Calculated properties

Q: What does r2SCAN give for a (107)-oriented surface of Fe2Co3 (space group #139)?
A: The surface formation energy is 2.81 J m⁻².

Q: What does r2SCAN give for a (11-20)-oriented surface of TiFe6Ge6 (space group #191)?
A: The surface formation energy is 1.58 J m⁻².